DFT results

Q: What does AM05 give for V4Co3Ni5Sn4 in No. 215 (remark: doubtful: it includes the strain energy of another functional's geometry)?
A: The energy of mixing from VCo2Sn and VNi2Sn in the Fm-3m structure is 6.907 meV/atom.